DFT results

1. clean (001) face of HfO2 in the monoclinic phase, surface Hf atom (bonded to 4 O, and to Cl of the adsorbate; 0.9 Å below the adsorbate-free surface's top heavy atom) beside reacted SiMe3Cl (split into C3H9Si (on O) and Cl (on Hf)), adsorption density 0.95 nm⁻²: HSE06 ΔSCF on r²SCAN+rVV10 geometries (remark: its lab check passed, but had no case like this; the surface is metastable, as it has a lower form; other products may be lower; less sure for a transition metal in a compound) ΔEB(Hf 4f7/2) relative to the substrate line 0.01 eV